DFT results

At the r²SCAN+rVV10 level, a polar Pca2_1 Hf0.5Zr0.5O2(001) slab between the (110) faces of two molybdenum electrodes shorted together (8 cation planes thick, ordered alloy, bcc Mo strained to fit the film, abrupt single-domain model, polarization counted from cubic fluorite, polarized from bottom to top, with one added O atom between cation planes 7 and 8 from the bottom, one per 79 Å², neutral cell) (remark: not checked against measurements; the defect may be spread over several sites) shows a closest O–Zr separation for the added O after ionic relaxation of 2.22 Å, a distance from the added O to the nearest O (after relaxation) of 2.42 Å and a closest O–Hf separation for the added O after ionic relaxation of 2.08 Å.